{"compound": "Sc3In3Ga2N8", "space_group": "C2/m", "system": "neutral In vacancy (site 2 of 2), 48-atom cell, from the pure elements", "method": "DFT-HSE06", "remark": "doubtful: it includes the strain energy of another functional's geometry", "energy of formation [eV]": 4.9}